First-principles data

- CoPd$_{3}$ (P4/mmm, #123), Zn at the Pd position (next to 12 Pd), on 1 of 24 sublattice sites: DFT (r2SCAN) (remark: doubtful: the cells may be in different spin or electronic states, so their differences needn't come from the stated change) DOS within ~0.4 eV of E$_{F}$ 0.853 states/eV per atom, degree of spin polarisation around E$_{F}$ -53.90 %, total spin magnetic moment of the cell 23.9 μB, maximum site-projected spin moment 2.321 μB
- Ti$_{5}$GaSi$_{2}$ (I4/mcm, #140), neutral vacant Si site, 32-atom simulation cell: DFT (r2SCAN) DOS within ~0.4 eV of E$_{F}$ 1.078 states/eV per atom
- K$_{2}$NaGaI$_{4}$ (P2/m, #10), Se at the I position (next to 2 Ga, 3 K and 1 Na), 12.5% Se doping: DFT (r2SCAN) total spin magnetic moment of the cell 1 μB, maximum site-projected spin moment 0.265 μB
- NbWIr$_{2}$ (Pmmm, #47), neutral Ir antisite on the W site, 32-atom simulation cell: DFT-PBEsol DOS within ~0.4 eV of E$_{F}$ 0.678 states/eV per atom
- Ta$_{2}$WN$_{3}$ (P$\bar{6}$m2, #187): MS-PBEl DOS within ~0.4 eV of E$_{F}$ 0.326 states/eV per atom
- ilmenite-type MgGeO$_{3}$ (R$\bar{3}$, #148), P at the O position, on 1 of 24 sublattice sites: DFT (r2SCAN) total spin magnetic moment of the cell 1 μB, maximum site-projected spin moment 0.419 μB
- Ca2Pd4Ge3Si (P-4m2): r²SCAN+SOC DOS within ~0.4 eV of E$_{F}$ 0.431 states/eV per atom
- Sr$_{5}$Ga$_{2}$ (C2/c, #15), (001) surface plane, 8.1 Å thick layer: DFT (r2SCAN) nearest-neighbor distance averaged over all atoms 3.200 Å, film thickness (nucleus to nucleus) 6.769 Å, separation of the closest pair of atoms 3.049 Å
- Au$_{2}$CuSn$_{3}$ (Cmcm, #63): hybrid DFT (HSE06) (remark: doubtful: it includes the strain energy of another functional's geometry) E$_{f}$ -0.08 eV per atom
- K$_{2}$PdCdHgCl$_{8}$ (Cm, #8): hybrid DFT (HSE06) mass density 3.577 g/cc, nearest-neighbor distance averaged over all atoms 2.492 Å, cell parameter a 11.47 Å, unit-cell edge length b 6.836 Å, unit-cell edge length c 9.653 Å, angle β between the conventional lattice vectors a and c 106.6 degrees
- MoAs$_{2}$ (Cmc2$_{1}$, #36), (100) surface plane, 9.7 Å thick layer: r²SCAN+SOC DOS within ~0.2 eV of E$_{F}$ 0.676 states/eV per atom
- TaCo (P6$_{3}$/mmc, #194), neutral Co antisite on the Ta site (16-fold site), 36-atom simulation cell: DFT (r2SCAN) DOS within ~0.4 eV of E$_{F}$ 1.066 states/eV per atom
- Nb4C2SiSn (P-6m2), neutral Si-on-C antisite, 32-atom cell: MS-B86bl DOS within ~0.4 eV of E$_{F}$ 0.455 states/eV per atom
- ZnCuAl4O8 (F-43m): AM05 DOS within ~0.4 eV of E$_{F}$ 0.247 states/eV per atom, degree of spin polarisation around E$_{F}$ -74.91 %, maximum site-projected spin moment 0.602 μB
- Ti$_{4}$Nb$_{3}$Pt$_{2}$ (P$\bar{3}$m1, #164): PET-OMat-S (machine-learned potential) bulk modulus 166 GPa
- Ti$_{5}$In (P$\bar{6}$2m, #189), neutral vacant Ti site (next to 2 In and 10 Ti), supercell of 36 atoms, under indium-rich conditions: hybrid DFT (HSE06) (remark: doubtful: it includes the strain energy of another functional's geometry) formation energy 1.96 eV
- Ca$_{2}$PtPd (Fm$\bar{3}$m, #225), (110) surface plane, 7.3 Å thick layer: optB88-vdW (remark: doubtful) DOS within ~0.2 eV of E$_{F}$ 0.317 states/eV per atom
- Pt$_{2}$Si (I4/mmm, #139), Ag at the Si position, on 1 of 8 sublattice sites: hybrid DFT (HSE06) (remark: doubtful: it includes the strain energy of another functional's geometry) energy of substitution 3.27 eV
- YIr$_{4}$Ge$_{6}$ (I$\bar{4}$2m, #121), neutral vacant Ge site (site 1 of 2), 33-atom cell, μ$_{i}$ = μ$_{i}$(pure element): BEEF-vdW (remark: doubtful: it includes the strain energy of another functional's geometry) formation energy 0.25 eV
- Bi2Si3O9 (P63/m): DFT-PBEsol E$_{f}$ -2.32 eV per atom
- SrMgZn, (001) film, about 8 Å thick (on the ordered crystal's own axes), with Eu for the outermost Sr: DFT-PBEsol nearest-neighbor distance averaged over all atoms 3.012 Å, out-of-plane distance between the outermost atoms 5.227 Å, separation between a replacement atom and the closest atom in the rest of the thin film 3.315 Å
- GeSb$_{2}$Se$_{4}$ (R3m, #160), nanosheet, 1 ML: HSE03 calculated minimum direct band gap 0.575 eV
- FeCoNi$_{2}$ (P$\bar{3}$m1, #164): DFT-PBEsol DOS within ~0.2 eV of E$_{F}$ 1.053 states/eV per atom, ⟨v$_{F}$⟩ 2.918 10⁵ m/s, degree of spin polarisation around E$_{F}$ -61.24 %, Voigt–Reuss–Hill shear modulus 92.47 GPa, Hill-averaged Young's modulus 242.7 GPa, elastic stiffness constant C$_{11}$ 340.6 GPa
- Zr$_{2}$TiN (P6$_{3}$/mmc, #194), (11$\bar{2}$0) surface plane, 4.8 Å thick layer: r²SCAN+D3(BJ)-ATM+SOC calculated energy band gap 0.00 eV
- RuPtNi$_{2}$Si$_{8}$ (P$\bar{1}$, #2), neutral vacant Ni site, 36-atom simulation cell: MS1 DOS within ~0.4 eV of E$_{F}$ 0.265 states/eV per atom
- Zr$_{2}$TaSe$_{6}$ (C2/m, #12): rVV10 calculated energy band gap 0.00 eV
- InGa$_{3}$P$_{2}$As$_{2}$ (P$\bar{4}$m2, #115), neutral Ga antisite on the In site, 32-atom cell, μ$_{i}$ = μ$_{i}$(pure element): WC (remark: doubtful: it includes the strain energy of another functional's geometry) formation energy -0.36 eV
- YSc$_{2}$ (P$\bar{3}$m1, #164), Zr at the Y position, on 1 of 9 sublattice sites: WC (remark: doubtful: it includes the strain energy of another functional's geometry) energy of substitution 0.01 eV
- LaNi$_{3}$Zn$_{2}$ (Cmcm, #63), (110) surface plane, 12.2 Å thick layer: DFT-PBEsol work function φ 3.65 eV
- Sr$_{4}$Zn$_{3}$SF$_{13}$ (Pm, #6), near configuration: vdW-DF-cx calculated largest gap near E$_{F}$ 1.987 eV, calculated HOMO-LUMO gap 1.987 eV
- GaAlBi2 (I-42d), (110) surface, 6.7 Å film: DFT (LDA) work function φ 4.41 eV
- MoVSe$_{2}$Te$_{2}$ (P$\bar{6}$m2, #187), Ta at the vanadium position, on 1 of 4 sublattice sites: DFT (LDA) DOS within ~0.4 eV of E$_{F}$ 0.526 states/eV per atom, degree of spin polarisation around E$_{F}$ -14.98 %, total spin magnetic moment of the cell 3.059 μB, maximum site-projected spin moment 1.038 μB